a C dangling bond (backed by three Si, a C adatom over a second-layer C) near the interface of SiO2 on the polar faces of 4H-SiC (0.5 Å into the amorphous SiO2 from interface 1, the Si face, (0001), of 4H-SiC against SiO2, total charge 0, reaction: among the atoms of C• + H2O, a step that breaks Si-C and O-H and forms C-H) was studied in HISS + transition-state theory with a kT/h prefactor (remark: one path at one site in one model; a more direct path may be much lower; not checked against measurements), where its log10 of the backward rate constant in s⁻¹, including ZPE correction, at 125 °C equals -32.0 and its log10 of the backward rate constant in s⁻¹, including ZPE correction, at 400 °C equals -13.4.